Calculated properties

r2SCAN+D4 predicts that LuHgSeI (space group Cmcm) has a V/N of 34.7 A^3/atom.